Calculated properties

We ran LAK ΔSCF on r2SCAN geometries on an O atom (neighbours Ga at 1.84 Å (which has 4 O), Zn at 1.98 Å (4 O), Zn at 2.15 Å (4 O), In at 2.20 Å (5 O)) in a-InGaZnO4 model prepared by cooling at 270 K/ps (quenched structure 2, no defects) (remark: not checked against measurements; a learned potential made the glass) and found that its core-level O 1s binding-energy shift (relative to its element's mean in the defect-free film) is 0.32 eV.